HSE06 run on Mn2Ga2Si [P-3m1], (10-10) surface, 10.4 Å film finished: density of states within about 0.2 eV of the Fermi level = 0.278 states/eV per atom, spin polarisation near the Fermi level = -1.00 %, largest spin moment on one atom = 4.040 μB
LDA run on ZrCo2P2 [I4/mmm], (100) surface, 3.7 Å film finished: density of states within about 0.2 eV of the Fermi level = 0.817 states/eV per atom, largest spin moment on one atom = 0.000 μB